Q: What does r2SCAN give for Fe4Ti5Sb4 [No. 160]?
A: The average QTAIM charge of Ti is 1.17 e, the average QTAIM charge of Fe is -0.73 e and the average QTAIM charge of Sb is -0.73 e.

Task: estimate the r2SCAN+rVV10 result for InY2As [No. 166].
Answer: average QTAIM charge of Y 1.66 e, average QTAIM charge of In -1.42 e and average QTAIM charge of As -1.91 e

Task: estimate the r2SCAN+rVV10 result for VBi2Na3Se6 [No. 12].
Answer: average QTAIM charge of Na 0.85 e, average QTAIM charge of Bi 1.18 e, average QTAIM charge of V 1.45 e and average QTAIM charge of Se -1.06 e

Task: estimate the r2SCAN result for Co2Sc2Si [No. 15].
Answer: average QTAIM charge of Sc 1.51 e, average QTAIM charge of Co -1.14 e and average QTAIM charge of Si -0.74 e

Q: What does r2SCAN give for Zn3SrBa2F12 [No. 166]?
A: The average QTAIM charge of Ba is 1.74 e, the average QTAIM charge of Sr is 1.74 e, the average QTAIM charge of Zn is 1.51 e and the average QTAIM charge of F is -0.81 e.

Q: What does r2SCAN give for ZnCoLa3 [No. 12]?
A: The average QTAIM charge of La is 0.84 e, the average QTAIM charge of Co is -1.32 e and the average QTAIM charge of Zn is -1.19 e.

Task: estimate the r2SCAN result for Mo4Zr9Si [No. 194].
Answer: average QTAIM charge of Zr 0.85 e, average QTAIM charge of Mo -1.35 e and average QTAIM charge of Si -2.23 e

Task: estimate the r2SCAN result for Bi2Ba5O10 [No. 9].
Answer: average QTAIM charge of Ba 1.58 e, average QTAIM charge of Bi 2.48 e and average QTAIM charge of O -1.28 e

Q: What does r2SCAN+rVV10 give for NpRa2S4 [No. 55]?
A: The average QTAIM charge of Ra is 1.51 e, the average QTAIM charge of Np is 2.08 e and the average QTAIM charge of S is -1.27 e.

Q: What does r2SCAN give for Pt6TaTi [No. 123]?
A: The average QTAIM charge of Ti is 1.65 e, the average QTAIM charge of Ta is 1.83 e and the average QTAIM charge of Pt is -0.58 e.

Q: What does r2SCAN give for Pt3Mg5Ca2 [No. 36]?
A: The average QTAIM charge of Ca is 1.36 e, the average QTAIM charge of Mg is 1.36 e and the average QTAIM charge of Pt is -3.18 e.

Task: estimate the r2SCAN+U result for Sr2NiTiO6 [Fm-3m].
Answer: average QTAIM charge of Sr 1.62 e, average QTAIM charge of Ni 1.60 e, average QTAIM charge of Ti 2.33 e and average QTAIM charge of O -1.20 e

Q: What does r2SCAN give for Zr3Mn2Fe [P4/mmm]?
A: The average QTAIM charge of Zr is 1.02 e, the average QTAIM charge of Mn is -0.88 e and the average QTAIM charge of Fe is -1.30 e.

Q: What does r2SCAN give for PaBiRb2O6 [No. 225]?
A: The average QTAIM charge of Rb is 0.84 e, the average QTAIM charge of Bi is 2.59 e, the average QTAIM charge of Pa is 2.96 e and the average QTAIM charge of O is -1.21 e.

Q: What does r2SCAN give for ZnAuCu2 [No. 25]?
A: The average QTAIM charge of Cu is 0.07 e, the average QTAIM charge of Au is -0.55 e and the average QTAIM charge of Zn is 0.40 e.

Task: estimate the r2SCAN+rVV10 result for C14H13NO3S [No. 2].
Answer: average QTAIM charge of C 0.07 e, average QTAIM charge of H 0.10 e, average QTAIM charge of O -1.32 e, average QTAIM charge of N -1.43 e and average QTAIM charge of S 3.15 e

Q: What does r2SCAN give for RbAu5 [P6/mmm]?
A: The average QTAIM charge of Rb is 0.77 e and the average QTAIM charge of Au is -0.15 e.

Q: What does r2SCAN+rVV10 give for C14H13NO2 [P-1]?
A: The average QTAIM charge of C is 0.15 e, the average QTAIM charge of H is 0.13 e, the average QTAIM charge of O is -1.25 e and the average QTAIM charge of N is -1.35 e.

Q: What does r2SCAN give for ordered Ti3Ga0.75Al0.25 [No. 123]?
A: The average QTAIM charge of Ti is 0.54 e, the average QTAIM charge of Ga is -1.69 e and the average QTAIM charge of Al is -1.36 e.

Q: What does r2SCAN give for GaV4Nb [No. 65]?
A: The average QTAIM charge of Nb is -0.01 e, the average QTAIM charge of V is 0.23 e and the average QTAIM charge of Ga is -0.93 e.

Task: estimate the r2SCAN result for Ce2CN4 [No. 164].
Answer: average QTAIM charge of Ce 2.13 e, average QTAIM charge of C 1.73 e and average QTAIM charge of N -1.50 e

Q: What does r2SCAN give for AuCuSr [No. 187]?
A: The average QTAIM charge of Sr is 1.41 e, the average QTAIM charge of Cu is -0.30 e and the average QTAIM charge of Au is -1.11 e.

Q: What does r2SCAN give for MnCr2GeN [No. 140]?
A: The average QTAIM charge of Cr is 0.85 e, the average QTAIM charge of Mn is 0.85 e, the average QTAIM charge of Ge is -0.90 e and the average QTAIM charge of N is -1.65 e.

Task: estimate the r2SCAN result for MgZn3W4O16 [P2].
Answer: average QTAIM charge of Mg 1.78 e, average QTAIM charge of Zn 1.46 e, average QTAIM charge of W 3.12 e and average QTAIM charge of O -1.16 e